DFT results

La5Ag3 [P4/mmm, no. 123], (110)-oriented surface, 10.6 Å thick film by r²SCAN -> E_surf 0.77 J/m2
AgCu8 [R-3, no. 148], (10-11)-oriented surface, 3.8 Å thick film by PBEsol -> E_surf 1.91 J/m2
MgHfSn2 [R-3m, no. 166], (10-10)-oriented surface, 4.8 Å thick film by PBEsol -> E_surf 0.88 J/m2
RuIrO4 [I41md], (110) surface, 11.2 Å film by SevenNet-0 (machine-learned potential) -> E_surf 1.28 J/m2
Nb4Mo3Cr [P4/mmm], (110) surface, 11.2 Å film by MACE-MPA-0 (machine-learned potential) -> E_surf 2.44 J/m2
K2HgCl4 [C2/m, no. 12], (010)-oriented surface, 8.3 Å thick film by r²SCAN -> E_surf 0.20 J/m2
BaScAu [P4/nmm, no. 129], (100)-oriented surface, 9.6 Å thick film by r²SCAN -> E_surf 0.73 J/m2
Sr4Ca3Zn2 [C2/m, no. 12], (010)-oriented surface, 8.5 Å thick film by HSEsol (remark: doubtful: it includes the strain energy of another functional's geometry) -> E_surf 0.48 J/m2
IrNi5Zn4 [P4/mmm, no. 123], (101)-oriented surface, 7.8 Å thick film by MACE-MPA-0 (machine-learned potential) -> E_surf 1.82 J/m2
Pb2SnSSe2 [Imm2], (100) surface, 8.5 Å film by MS-PBEl (remark: doubtful: it includes the strain energy of another functional's geometry) -> E_surf 0.16 J/m2
LaIrIn2 [Cmcm, no. 63], (001)-oriented surface, 8.1 Å thick film by r2SCAN+SOC (remark: doubtful: it includes the strain energy of another functional's geometry) -> E_surf 1.14 J/m2
Ti2Mn3Si [P6_3/mmc, no. 194], (10-10)-oriented surface, 8.2 Å thick film by PBEsol -> E_surf 3.04 J/m2
Pt3Pd2 [I4/mmm], (110) surface, 5.8 Å film by PET-OMat-S (machine-learned potential) -> E_surf 1.79 J/m2
CoCu [R-3m, no. 166], (11-20)-oriented surface, 5.0 Å thick film by r²SCAN -> E_surf 2.20 J/m2
YAsS [Pnma, no. 62], (010)-oriented surface, 5.7 Å thick film by SCAN+rVV10 (remark: doubtful: it includes the strain energy of another functional's geometry) -> E_surf 1.59 J/m2
Rh2NiAl4 [R-3m, no. 166], (0001)-oriented surface, 6.7 Å thick film by HISS (remark: doubtful: it includes the strain energy of another functional's geometry) -> E_surf 1.72 J/m2